First-principles data

Crystal	Space group	Case	Theory	Remark	²⁹Si a_iso [MHz]	b(²⁹Si) (A∥ = a + 2b) [MHz]
4H-CSi	P63mc	Si_C–Ti_Si complex, 4H polytype, charge +1, spin 1/2, on the quasi-cubic site of C and the quasi-cubic site of Si, about C3v symmetry, nucleus: Si with 4 C at 1.89 to 1.90 Å, 3.36 Å from the atom with the most spin	DD-PBE0 on HSE06 geometries	the isotropic part lacks core polarization	-15.8	-0.32